Computed values

Calculations on the band of the symmetric Hf-O stretch of OH bonded to two Hf (one mode per cell) at the reacting site after the step O-H* + MoOCl4 → O-MoOCl3* + HCl on hydroxylated monoclinic HfO<sub>2</sub>(-111) with terminal and bridging OH densities of 2.3 and 2.3 nm⁻² respectively (simulation cell of 1.3 nm²) with DFT (PBEsol) (remark: not checked against measurements; other bonds also changed, which the equation doesn't show; the product may have lower forms; less sure, as it couples to atoms that were held; rough, from few k-points) yield a per-cell infrared absorption intensity summed over x and y in the surface plane of 35 km/mol.
Calculations on Zr on Si's site next to interstitial O in alpha-quartz SiO2 (space group P3221) (charge +1, spin 1/2, about C1 symmetry, nucleus: Si with 4 O at 1.59 to 1.71 Å, 2.52 Å from the atom with the most spin) with hybrid DFT (HSE06) (remark: the isotropic part lacks core polarization) yield an isotropic ²⁹Si hyperfine parameter A<sub>iso</sub> of 7.76 MHz and a silicon-29 dipolar hyperfine coupling constant (A∥ − A<sub>iso</sub>)/2 of -1.49 MHz.